Computed values

mBEEF predicts that a neutral oxygen vacancy (V_O) (site 4 of 4) in SnZnO3 [#30] (supercell size: 40 atoms, reference: pure elements) (remark: doubtful: it includes the strain energy of another functional's geometry) has an energy of formation of 3.39 eV.
GGA-PBEsol gives neutral interstitial hydrogen (H_i) in Sn8Cu7Au [#10] (supercell size: 32 atoms, reference: pure elements) an energy of formation of 0.68 eV.
GGA-PBEsol predicts that a neutral sodium vacancy (V_Na) (site 2 of 2) in SnNiNa2O4 [#10] (supercell size: 32 atoms, reference: pure elements) has an energy of formation of 2.07 eV.
optB88-vdW predicts that a neutral sulfur vacancy (V_S) (site 4 of 5) in Pt4SnS10 [#12] (supercell size: 30 atoms, reference: pure elements) (remark: doubtful: it includes the strain energy of another functional's geometry) has an energy of formation of 2.00 eV.
r²SCAN predicts that a neutral lead vacancy (V_Pb) in Pb2Zr6O [#128] (supercell size: 36 atoms, reference: pure elements) has an energy of formation of 3.51 eV.
r²SCAN predicts that neutral interstitial copper (Cu_i) in Cd5STe4 [#8] (supercell size: 30 atoms, reference: pure elements) has an energy of formation of 1.72 eV.
r²SCAN gives neutral interstitial nitrogen (N_i) in TiZr5N6 [#164] (supercell size: 36 atoms, reference: pure elements) an energy of formation of 2.89 eV.
GGA-PBEsol gives a neutral silver-on-platinum antisite (Ag_Pt) (next to 12 Pt) in AgPt7 [#225] (Pt-rich limit, 32-atom supercell) an energy of formation of 0.53 eV.
r²SCAN predicts that neutral interstitial chlorine (Cl_i) in CrCdTlCl6 [#149] (supercell size: 27 atoms, reference: pure elements) (remark: doubtful: the cell, or its vacuum, may be too small for this result) has an energy of formation of 1.06 eV.
MACE-MPA-0 (machine-learned potential) gives a neutral nitrogen vacancy (V_N) in MnHf3N [#63] (supercell size: 30 atoms, reference: pure elements) an energy of formation of 4.02 eV.
SOGGA11 predicts that a neutral zinc vacancy (V_Zn) in Zn3Mo [#221] (Zn-rich limit, 32-atom supercell) (remark: doubtful) has an energy of formation of 1.42 eV.
WC predicts that a neutral sodium vacancy (V_Na) in NaK2I3 [#71] (supercell size: 30 atoms, reference: pure elements) (remark: doubtful: it includes the strain energy of another functional's geometry) has an energy of formation of 3.73 eV.
HSE predicts that a neutral germanium vacancy (V_Ge) (site 5 of 8) in SnGe8Si3 [#6] (supercell size: 24 atoms, reference: pure elements) (remark: doubtful: it includes the strain energy of another functional's geometry) has an energy of formation of 1.96 eV.
LAK gives a neutral nitrogen vacancy (V_N) (next to 3 Nb and 3 W) in WNbTiN3 [#156] (supercell size: 24 atoms, reference: pure elements) (remark: doubtful: it includes the strain energy of another functional's geometry) an energy of formation of 3.57 eV.
r²SCAN predicts that a neutral antimony vacancy (V_Sb) in Cu2Pd5Sb [#12] (supercell size: 32 atoms, reference: pure elements) has an energy of formation of 2.71 eV.
optB88-vdW predicts that a neutral Au vacancy (5-fold site) in Y2PdAu3Ga4 [P-4m2] (30-atom cell, from the pure elements) (remark: doubtful: it includes the strain energy of another functional's geometry) has an energy of formation of 0.81 eV.